Calculated properties

KPaO3 (Pm-3m) by r2SCAN, harmonic => highest phonon at Γ without the LO shift by r2SCAN 439 cm⁻¹, most imaginary phonon (negative, or 0 if there is none) by r2SCAN -45 cm⁻¹, frequency of the lowest optical phonon at the zone's centre by r2SCAN (negative if imaginary) 106.9 cm⁻¹, top of the phonon spectrum by r2SCAN 825 cm⁻¹, lowest phonon among the waves that double the cell (negative if imaginary) by r2SCAN -45 cm⁻¹, frequency of the octahedra's tilt by r2SCAN (negative if imaginary) -45 cm⁻¹